Calculated properties

compound	case	method	remark	Rh-O distance in the transition state (breaking bond) [Å]	magnitude of the transition state's imaginary frequency (rigid slab) [cm-1]	net Bader charge on the adsorbate in the transition state [e]	zero-point correction to the forward barrier [eV]
the reaction Rh(CH3C(O)CHC(CH2)O)(acac)* → Rh(acac)* + CH3C(O)CHC(CH2)O* on Rh(111) precovered with 2.5 I per nm²	1.57 nm² cell, acac: acetylacetonate	rev-vdW-DF2	DFT didn't follow the whole path	3.28	110	-0.87	-0.07